At the one-shot HSE06 on r²SCAN+rVV10 orbitals and geometries level, an unsupported 8-cation-layer Hf0.5Zr0.5O2 (100) slab cleaved from the tetragonal P42/nmc phase (3.6 x 3.6 x 5.2 Å reference cell for hkl, interleaved Hf and Zr planes, uncovered surfaces) (remark: not checked against measurements; it may have no barrier to the lower form; only metastable) shows an E_surf (mean of both faces) of 1.5 J m⁻² and a ΔE_tot w.r.t. the bulk P21/c phase of 572.2 meV per cation.